Calculated properties

HSE06@PBE predicts that ZnSnO2 [P4/nmm] has a theoretical Eg^dir of 2.106 eV.